Computed values

Al1 Co8 In5 Mn2 in P2/m; HISS (remark: doubtful: it includes the strain energy of another functional's geometry); energy of mixing from MnCo4In3 and MnCo4Al3 in the R-3m structure: 6.545 meV/atom
Al3 Co8 In3 Mn2 in Pm; HISS (remark: doubtful: it includes the strain energy of another functional's geometry); energy of mixing from MnCo4In3 and MnCo4Al3 in the R-3m structure: 35.01 meV/atom